Calculated properties

Calculations on MgAg$_{2}$SnS$_{4}$ (P$\bar{4}$2m) with PBEsol yield a θ$_{D}$^el of 223.1 K.